Calculated properties

compound & system & theory & remark & E$_{removal}$ (easiest site found, any ligands from the surface) [eV] \\
\hline
Cu(100) slab, initially bare, with Br surface coverage of 15.8 atoms per square nanometre & removal of one surface atom as CuBr(g), periodic surface cell, 1.01 nm² in area & r2SCAN+rVV10 & not checked against measurements; a rebuilt layer, which a real surface needn't reach; an upper bound & 2.88 \\
amorphous HfO$_2$ with an initial OH coverage of 6.7 nm⁻², after substitution of 6.7 OH/nm² by Br & removal of one surface atom as HfBr4(g), periodic surface cell, 1.20 nm² in area & RPBE//r2SCAN+rVV10 & not checked against measurements; a rebuilt layer, which a real surface needn't reach; an upper bound; one patch of a glass that a learned potential made & 0.95 \\
HCl/SnO$_2$(110) (rutile, 2.3 molecules nm⁻² adsorbed on the clean surface) & removal of one surface atom as H2O(g), periodic surface cell, 1.29 nm² in area & HSE06//r2SCAN+rVV10 & not checked against measurements; an upper bound; sensitive to the slab's thickness & 3.43 \\
OH-terminated 4H-SiC(0001) (one OH per surface Si) with 12.2 OH/nm² replaced by F & removal of one surface atom as SiF4(g), periodic surface cell, 0.98 nm² in area & HSE06//r2SCAN+rVV10 & not checked against measurements; a rebuilt layer, which a real surface needn't reach; an upper bound; on the hexagonally stacked one of this polytype's two terraces; the starting surface has a lower form & 8.75 \\
Si(100)-p(2×2) + 10.2 F/nm², adsorbed on the bare buckled-dimer surface & removal of one surface atom as SiF4(g), periodic surface cell, 1.18 nm² in area & RPBE//r2SCAN+rVV10 & not checked against measurements; a rebuilt layer, which a real surface needn't reach; an upper bound & 1.65 \\
Si0.5Ge0.5(100), with OH on each dimer's Si and H on its Ge, on alternate sides of the row, after replacing 3.3 OH per nm² by Cl & removal of one surface atom as SiCl(g), periodic surface cell, 1.23 nm² in area & r2SCAN+rVV10 & not checked against measurements; an upper bound; one random arrangement of the alloy & 5.77 \\
rearranged OH-terminated amorphous Al$_2$O$_3$ after adsorption of 3.6 HF/nm² & removal of one surface atom as AlF3(g), periodic surface cell, 1.11 nm² in area & RPBE//r2SCAN+rVV10 & not checked against measurements; a rebuilt layer, which a real surface needn't reach; an upper bound; one patch of a glass that a learned potential made & 4.03 \\
fluorinated monoclinic ZrO2(001), with 7.5 bridging F per nm², after adsorbing 7.5 HF per nm² & removal of one surface atom as ZrF4(g), 1.07 nm² cell & rev-vdW-DF2//r2SCAN+rVV10 & not checked against measurements; a rebuilt layer, which a real surface needn't reach; an upper bound & 3.65 \\
restructured a-SiO$_2$ with F after adsorption of 0.7 HF molecules per nm² & removal of one surface atom as SiF4(g), periodic surface cell, 1.45 nm² in area & r2SCAN+rVV10 & not checked against measurements; a rebuilt layer, which a real surface needn't reach; an upper bound; one patch of a glass that a learned potential made & 6.44 \\
TiN(111), with a full layer of O in the places of the next N, after adsorbing 6.5 F per nm² & removal of one surface atom as TiF4(g), periodic surface cell, 0.93 nm² in area & RPBE//r2SCAN+rVV10 & not checked against measurements; a rebuilt layer, which a real surface needn't reach; an upper bound & -0.35 \\
1L MoS$_2$, chlorine-for-sulfur substitution, 5.7 atoms/nm² & removal of one surface atom as SCl2(g), periodic surface cell, 1.40 nm² in area & r2SCAN+rVV10 & not checked against measurements; a rebuilt layer, which a real surface needn't reach; an upper bound & 8.26 \\
AlN(10$\bar{1}$0), starting from the clean surface, with 2.2 N per nm² each exchanged for 3 F & removal of one surface atom as AlF3(g), periodic surface cell, 0.93 nm² in area & rev-vdW-DF2//r2SCAN+rVV10 & not checked against measurements; an upper bound & 7.16 \\
Al(110) slab, initially bare, with H surface coverage of 4.4 atoms per square nanometre & removal of one surface atom as AlH(g), periodic surface cell, 0.90 nm² in area & RPBE//r2SCAN+rVV10 & not checked against measurements; a rebuilt layer, which a real surface needn't reach; an upper bound & 2.71 \\
initially bare Ru(0001), after adsorbing 7.9 Cl per nm² & removal of one surface atom as RuCl3(g), 0.76 nm² cell & r2SCAN+rVV10 & not checked against measurements; an upper bound & 7.35 \\
hydroxyl-covered β-Ga$_2$O$_3$(010) (5.8 bridging and 5.8 terminal OH/nm²) after OH-to-F ligand exchange at 5.8 sites/nm² & removal of one surface atom as GaF3(g), periodic surface cell, 1.37 nm² in area & HSE06//r2SCAN+rVV10 & not checked against measurements; an upper bound & 4.42 \\
Ge(100)-p(2×2) + 4.7 Cl/nm², adsorbed on the bare buckled-dimer surface & removal of one surface atom as GeCl(g), periodic surface cell, 1.28 nm² in area & RPBE//r2SCAN+rVV10 & not checked against measurements; an upper bound & 3.39 \\